DFT results

* Mo3NbS5Se3 (P3m1, #156): DFT-r2SCAN (remark: doubtful: it includes the strain energy of another functional's geometry) enthalpy of formation -0.93 eV atom⁻¹
* La2BiAl3O9 (P-3m1, #164): DFT-PBE elastic stiffness constant C33 384.0 GPa, elastic stiffness constant C44 106.2 GPa, isotropic Poisson ratio (VRH) 0.239, longitudinal wave speed c_L in a polycrystal 7.005 km/s, isotropic aggregate V_S 4.104 km/s, Θ_D (elastic) 608.6 K